DFT results

crystal  symmetry  case  method  density of states within about 0.2 eV of the Fermi level [states/eV per atom]
InPt6Sb  P4/mmm  on the lattice of Ni6InSb  SCAN+rVV10  0.265